First-principles data

Crystal, Symmetry, Case, Theory, Calculated band gap [eV]
ZrGeO4 (zirconium germanate), C2/m, on the lattice of TiGeO4, DFT (PBEsol), 3.43